Simulation summary

We ran harmonic transition-state theory on rev-vdW-DF2 on the SiHCl3* → SiHCl2* + Cl* step on a CoSi(100) slab with Co/Si termination and 0.6 iPr-dad per nm² already adsorbed (1.56 nm² cell, iPr-dad: 1,4-diisopropyl-1,4-diazabutadiene) (remark: this method missed its lab check on clean surfaces' barriers) and found that its base-10 logarithm of the forward reaction rate constant in s⁻¹ at 200 °C is 8.0, its base-10 logarithm of the forward reaction rate constant in s⁻¹ at 300 °C is 8.9, its base-10 logarithm of the forward reaction rate constant in s⁻¹ at 400 °C is 9.5, its lg(k_rev/s⁻¹) at 300 °C, site-normalised, unit coverages is 5.3 and its base-10 logarithm of the reaction probability per incident gas molecule at 300 °C, if not blocked by the layer is 0.0.
When a Si antisite on the C site neighboring Ti substituting for Si (Si_C–Ti_Si) in 4H-SiC (4H, q = +3, Cs symmetry) is calculated with RPBE at r2SCAN's lattice (remark: the ground state's spin is unsure), the interatomic distance d_Si–C from the defect Si, averaged over 3 adjacent C atoms is 1.857 angstrom.
We ran r2SCAN ΔSCF on r2SCAN+rVV10 geometries on a C atom (in C4H10AlO; bonded to H, O and 2 C) of the adsorbed product of the step Si-H* + AlMe2(OiPr) → Si-AlMe(OiPr)* + CH4 on hydrogen-passivated Si0.5Ge0.5(100)-2×1 surface (one H on each dimer atom) (θ = 0.82 nm⁻²) (remark: not checked against measurements; one random arrangement of the alloy; the product may have lower forms) and found that its shift in carbon 1s binding energy from that of carbon bonded to H, O and 2 C in an isolated AlMe2(OiPr) molecule is -1.04 eV, its initial-state part of the C 1s shift (relative to C bonded to H, O and 2 C in gaseous AlMe2(OiPr)) is 0.29 eV and its final-state (screening) contribution to the C 1s core-level binding-energy shift relative to C bonded to H, O and 2 C in gaseous AlMe2(OiPr) is -1.33 eV.
When the band of the O-H stretch of OH bonded to Ru and Si (one mode per cell) at the reacting site before the step O-Ru(C5H5)* + H2O → O-Ru(OH)* + CpH (earlier: RuCp2 binds at O-H and loses Cp as CpH) on hydroxylated α-cristobalite SiO2(101) (single silanols, 4.9 OH/nm²) (in-plane cell area of 1.6 nm²) is calculated with r2SCAN+rVV10 (remark: such values missed their lab check in r2SCAN+rVV10), the harmonic vibrational wavenumber ν̃ is 3787 cm-1, the Morse estimate of the anharmonic vibrational wave number is 3602 cm-1 and the harmonic frequency ω of the deuterated analog (D for H) is 2756 cm-1.
When an O atom (of a hydroxyl; neighbours Ga at 1.84 Å (which has 4 O), In at 2.13 Å (6 O); H at 1.029 Å; 1.03 Å from the defect) at interstitial H (charge -1; as a hydroxyl; nearest metals Ga at 2.1 Å, Ga at 2.3 Å, In at 2.4 Å, Zn at 2.7 Å and Zn at 3.2 Å) in amorphous 2:3:1 indium-gallium-zinc oxide is calculated with r2SCAN ΔSCF (remark: a learned potential made the glass; the structure isn't a minimum in HSE06; metals trap two of the electrons, and in HSE06 such forms are almost never as stable as charge +1; without the cell's charged background, about 0.2 eV higher per unit of positive charge), the ΔEB(O 1s) with respect to the pristine-film O average is 0.89 eV.
When Ru(acac)2(CO)2* → Ru(acac)(CO)2* + acac* (acac = acetylacetonate) on Ru(0001) with a preadsorbed NH layer of 3.8 per nm² (1.59 nm² cell, acac: acetylacetonate) is calculated with harmonic transition-state theory on r2SCAN+rVV10//rev-vdW-DF2 (remark: the same calculation in rev-vdW-DF2 missed its lab check on clean surfaces' barriers; DFT didn't follow the whole path; may be too fast, as any rise to the separated fragments isn't counted), the base-10 logarithm of the forward reaction rate constant in s⁻¹ at 200 °C is 5.4, the base-10 logarithm of the forward reaction rate constant in s⁻¹ at 300 °C is 6.8 and the base-10 logarithm of the forward reaction rate constant in s⁻¹ at 400 °C is 7.8.
We ran ωB97X-D3(BJ) on the encounter complex of Ga(CH3)3 and CH3CH(CH3)OH in the gas-phase protolysis yielding Ga(CH3CH(CH3)O)(CH3)2 and CH4 (spin-zero state) and found that its distance between the H and C atoms that become bonded in the reaction is 2.78 angstrom and its H–C Mayer BO (bond made in the reaction) is 0.00.
When N substituting for O neighboring an O monovacancy (N_O–V_O) in sapphire (Al2O3) (μ_tot(q = 0) = 1 μB, μ_tot(q = -1) = 0 μB) is calculated with HSE (remark: such values missed their lab check), the emission linewidth at 0 K for electron capture by the 0 charge state is 0.73 eV and the spectral width of the emission at T = 0 K (h⁺ capture, initial q = -1) is 0.76 eV.
We ran r2SCAN+rVV10 on a free-standing (010) film of 6 cation layers cut from polar orthorhombic (Pmn21) HfO2 (indexed on a 3.4 × 5.1 × 3.8 Å cell, with 1 H2O taken up on each face per 26 Å² cell) (remark: not checked against measurements) and found that its separation of cation layers 1 and 2 (layer 1 outermost, mean of the two faces) is 2.457 angstrom, its separation of cation layers 2 and 3 (layer 1 outermost, mean of the two faces) is 2.693 angstrom and its separation of cation layers 3 and 4 (layer 1 outermost, mean of the two faces) is 2.437 angstrom.
When F segregated to the coincidence interface between Cu(111) and Ti(0001) (areal solute density 1/0.66 nm⁻², commensurate 4:3 surface cells, θ = 30°, ε(Ti) = -0.6%, -0.6%) is calculated with r²SCAN (remark: not checked against measurements; an idealized interface, with no sites tried inside the Ti; the conductor would break within itself first), the impurity segregation energy at the cleaved Ti surface with respect to a substitutional site in the Cu bulk (negative values favour segregation) is -4.94 eV.
When an M-phase (P21/c) Hf0.5Zr0.5O2 (011) film with 8 layers of metal ions and vacuum on both sides (Hf and Zr occupying alternate planes, O adatoms in a peroxide configuration, 3 per side per 38 Å² surface cell) is calculated with r2SCAN+rVV10 (remark: not checked against measurements; the k-mesh can miss a band edge), the ionisation potential referenced to the higher of the two faces' vacuum levels is 7.57 eV, the lower of the two faces' vacuum levels minus the valence band edge energy is 6.79 eV, the electron affinity (EA) at the higher-vacuum-level face is 4.15 eV, the E_vac − E_CBM on the side where the vacuum level is lower is 3.36 eV and the calculated energy band gap (counting any surface states) is 3.42 eV.
When Mo(CO)6 adsorbed on fluorinated rutile TiO2(110), with 5.2 terminal F and 5.2 bridging F per nm² (coverage 0.87 per nm², intact) is calculated with r2SCAN+rVV10 (remark: not checked against measurements; the gap nearly closes, so it's sensitive to the cell and method; depends on the slab's thickness; the surface is metastable, as it has a lower form), the adsorption energy (negative if bound) is -0.50 eV.
We ran r2SCAN+rVV10 on a Ti atom (in C6H18N3Ti; bonded to 3 N, and to 2 Co of the surface) of the adsorbed product of the step Ti(NMe2)4 → Ti(NMe2)3* + NMe2* on uncovered (0001) face of cobalt (θ = 1.19 nm⁻²) (remark: the product may have lower forms) and found that its Ti-N bond length (min) is 1.91 angstrom, its longest Ti–N bond length is 2.03 angstrom, its closest Ti–Co contact distance to the surface is 2.51 angstrom, its Ti-Co bond length to surface (max) is 3.10 angstrom and its vertical distance above the highest heavy atom of the adsorbate-free surface is 2.4 angstrom.
We ran r2SCAN-D4/SMD//B3LYP-D4 on the aqueous-phase hydrolysis of the Si-O linkage by water in the Si(OSiH3)F2-OSiH3 cluster representing SiO2 (associative reaction in pure water with 2 more waters included explicitly) (remark: this method missed its lab check) and found that its ΔG(separated reactants → product complex) at 25 °C is 22.3 kJ/mol.
When a substitutional Te impurity (Te_Ge) in Ge (net charge: +1, unpaired electrons: 1) is calculated with GGA-PBEsol (remark: from a small supercell, whose images affect the defect strongly; the host's gap nearly or wholly closes in this functional), the smallest eigenvalue of the on-site force-constant matrix of Te is 7.1 eV/Å², the on-site IFC of Te (intermediate axis) is 7.1 eV/Å² and the on-site spring constant k_max of tellurium in the direction of greatest stiffness is 7.5 eV/Å².
We ran HSE06 on r2SCAN+rVV10 geometries on wurtzite Al0.75Sc0.25N co-doped with Hf on 4.17% of cation sites and C on 4.17% of anion sites (zero stress, single Al34Sc12Hf2C2N46 SQS, lowest-energy unconstrained switching path found, 48 f.u. reversed) and found that its calculated energy band gap (at the transition state) is 3.73 eV.
We ran r²SCAN on Mg-doped cubic BN (F-43m) with 6.25% of the B sites substituted (5.3×10²¹ cm⁻³) (periodic dopants in the neutral charge state, lattice vectors of the r2SCAN-relaxed undoped host, spin-orbit effects omitted) (remark: not checked against measurements) and found that its doping-induced shift of the lowest VBM-derived level is -0.999 eV, its spectral weight of the lowest VBM-derived level is 20 %, its doping-induced shift of the second-lowest sublevel of the split valence band edge is 0.334 eV and its spectral weight carried by the second-lowest component of the split valence band maximum is 74 %.
When Ta substituting for Al (Ta_Al) in aluminum nitride (AlN) (μ_tot(q = 0) = 2 μB, μ_tot(q = -1) = 3 μB) is calculated with DD-r2SCAN, the charge-state transition level (0/1-) referenced to the VBM is 5.68 eV and the charge-state transition level (0/1-) under the CBM is 0.97 eV.
We ran LAK on r2SCAN geometries on a Zn atom (bonded to 4 O; 3.13 Å from the defect) at an O vacancy holding one H (charge +1; as H on metal; the missing O was bonded to 4 Zn; nearest metals Zn at 1.8 Å, Zn at 1.8 Å, Zn at 2.0 Å, Zn at 2.4 Å and Zn at 3.1 Å) in amorphous ternary oxide containing indium and zinc in a mole ratio of 1 to 2 (remark: such values missed their lab check; a learned potential made the glass) and found that its nuclear quadrupole coupling constant C_Q of ⁶⁷Zn is 15.0 MHz.
When Br substituting for O (Br_O) in zinc indium gallium oxide (ZnInGaO4) [R3m] (BTE-RTA, 300 K, ordered crystal model, O site in a 1 Ga/3 Zn coordination shell, defect charge q = +1, N_def = 1×10^20 cm^-3, phonon-electron scattering omitted) is calculated with PBEsol (partly with r2SCAN force constants) + T-matrix and Boltzmann transport (remark: the same calculation in r2SCAN missed its lab check on dopants that give free carriers; the defect's scattering is probably a little low; the real, disordered material conducts heat much less well), the frequency up to which the spectral thermal conductivity integrates to 50% of κ_lat is 1.3 THz and the phonon mean free path at 50% cumulative thermal conductivity is 220 nm.
When H_i in a-In-Sn-O (In:Sn = 9:1) (number of atoms: 153, sample index: 2) is calculated with HISS + transition-state theory with r2SCAN prefactors (remark: a learned potential made the glass; the activation energy is too high, to judge by measurements on In-Ga-Zn oxides), the Ea of defect diffusion in charge state +1, 100–400 °C is 1.06 eV and the common logarithm of the pre-exponential diffusion constant D₀ in cm² s⁻¹, charge state +1, 100 to 400 °C is -1.6.
We ran rev-vdW-DF2 on the CH3C(CH3)NCCH2 adsorbate on a Ni/Si-terminated NiSi(010) slab (bulk axes b < a < c) and found that its Bader charge on the adsorbate (net) is -1.75 e, its ΔΦ (after minus before adsorption) at one adsorbate per 1.16 nm² is -0.32 eV and its highest harmonic vibrational frequency of the adsorbate is 3008 cm-1.
When gaseous GaMe3(thf) (name: trimethyl(tetrahydrofuran)gallium) is calculated with PBE0-D3(BJ)//ωB97X-D3(BJ) (remark: not checked against measurements; the ion is at best metastable), the anion vertical detachment energy (anion consists of loosely bound fragments) is 0.87 eV.
When randomly distributed substitutional Zr on Mo sites in Mo [Im-3m] (c = 3.0/100 per lattice site) is calculated with GGA-PBEsol, the typical Zr–Zr nearest-neighbor distance is 5.34 angstrom, the typical nearest-neighbor distance from Zr to Mo is 2.75 angstrom and the typical Mo–Mo nearest-neighbor distance is 2.69 angstrom.
We ran LC-ωPBE-D3(BJ)/SMD//B3LYP-D4 on the aqueous oxidation of the Ge-Si bond of GeH(SiH3)2-SiH3 (a cluster model of SiGe) by peracetic acid (3 further explicit waters, etchant at 1 mol/L, one-step oxidation) (remark: this method missed its lab check; the change with temperature is unreliable; ωB97M-V's barriers for Ge and SiGe are far above those from measured etch rates) and found that its common logarithm of the transition-state theory (TST) rate per bond per second in 1 molar etchant at 80 °C is -6.8.
When the Ge-Ge bond oxidation of GeH2(OH)-GeH3 (germanium cluster model) by H2O2 with HF in aqueous solution (3 more explicit waters, c(etchant) = 1 mol/L, etchant preassembled, oxidation in multiple steps) is calculated with ωB97M-V/SMD//B3LYP-D4 (remark: this method missed its lab check; probably too high, as this functional overestimates saddles with a long O-O bond; ωB97M-V's barriers for Ge and SiGe are far above those from measured etch rates), the contribution of the gas-phase electronic energy to Δ‡G at T = 25 °C is 75.7 kJ/mol, the implicit-solvent correction to the activation free energy at 25 °C is 10.5 kJ/mol, the ZPE correction to the activation free energy at 25 °C is -7.5 kJ/mol, the thermal enthalpy contribution to ΔG‡ at 25 °C is 4.7 kJ/mol and the −TΔ‡S (25 °C) is 40.8 kJ/mol.
We ran r²SCAN on an O atom (bonded to 2 In and 2 Ga; 2.51 Å from the defect) at interstitial H (charge -1; as H on metal; nearest metals In at 1.9 Å, In at 2.0 Å, In at 2.3 Å, Ga at 3.2 Å and In at 3.3 Å) in amorphous ternary oxide containing indium and gallium in a mole ratio of 2 to 1 (remark: not checked against measurements; a learned potential made the glass; usually not the lowest form at this charge; without the cell's charged background, about 0.2 eV higher per unit of positive charge; with the core hole its sign may differ) and found that its O 1s BE shift (initial state only) vs. mean O BE of the defect-free film is 0.46 eV and its initial-state contribution to the O 1s binding energy shift, referenced to the same atom with no defect present is -0.32 eV.
When an ordered monolayer of the carboxylic acid C3H6O2 (R-COOH → RCOO* + ½ H2, R = ethyl) on clean Pt(111) single-crystal surface (packing density 5 molecules/nm², 1 per supercell) is calculated with optB88-vdW on rev-vdW-DF2 geometries (remark: this kind of calculation missed its lab check; such changes were mostly too negative; noisy by about 0.05 eV), the Φ_coated − Φ_uncoated is -2.14 eV.
When dissociation of one CH3CH(CH2)CH3 ligand from adsorbed Al(CH3CH(CH2)CH3)3, giving Al(CH3CH(CH2)CH3)2* and CH3CH(CH2)CH3*, on Al-terminated RuAl(100) at an O precoverage of 13.6 nm⁻² (in-plane cell area 1.61 nm²) is calculated with rev-vdW-DF2 (remark: this method missed its lab check on clean surfaces' barriers; the layer has a lower arrangement that the search missed; the saddle has no imaginary mode on a rigid slab; the surface itself rearranges; the layer rearranges into a lower form than its reference; the search may have missed a lower arrangement of the layer; may include a further rebuilding of the surface; the clean surface was searched harder than the layer; it binds differently on the clean surface), the ΔEa,app (covered − clean), with gas-phase reference states is -1.46 eV.
We ran HSE06 on r2SCAN geometries on the O atom (of those within 4 Å) whose 1s level changes most at an O vacancy holding one H (charge +1) in amorphous 3:1:2 indium-gallium-zinc oxide (remark: such values missed their lab check; a learned potential made the glass; some sites aren't minima in HSE06; some sites include a lasting rearrangement of the glass) and found that its 21-site mean of the magnitude of C_Q = eQV_zz/h for O-17 is 4.13 MHz, its smallest magnitude of C_Q = e²qQ/h for ¹⁷O among 21 sites is 1.24 MHz, its maximum magnitude of the ¹⁷O quadrupolar coupling constant C_Q over 21 sites is 5.86 MHz and its 1σ scatter of absolute ¹⁷O C_Q values over 21 sites is 1.18 MHz.
When a recoiling Ga atom in GaP [F-43m] (bonded to 4 P, 144-atom cell at 0 K, kicked about 3° off [100], 53° from pointing at a bonded neighbour, on a line that passes 1.8 Å from the P atom 4.2 Å ahead) is calculated with r2SCAN molecular dynamics (remark: not checked against measurements), the Ed (any lasting lattice damage) is 18.0 eV and the Ed (Frenkel defect, not necessarily of the primary knock-on atom) is 18.0 eV.
When an F atom (bonded to C; 2.3 Å above the adsorbate-free surface's top heavy atom; one of 3 alike) of intact adsorbed hexafluoroacetylacetone (enol) on bare GaAs (110) substrate (θ = 0.74 nm⁻²) is calculated with HSE06 ΔSCF on r2SCAN+rVV10 geometries (remark: its lab check passed, but had no case like this), the binding energy Eb of the fluorine 1s level with respect to the vacuum level of the surface without adsorbates (calibrated to one measured line) is 692.65 eV.